Simulation summary

Q: What does optB88-vdW give for a film, in (100) orientation, of Pt₂Ni₃ (slab thickness ca. 8 Å, Miller indices {211} in the underlying cubic lattice, Mn substitution at the outermost Pt positions)?
A: The work function is 4.53 eV.

Task: estimate the GGA-PBEsol result for the (11-20) surface of NiTeSe (P3m1) (7.4 Å film).
Answer: work function 4.82 eV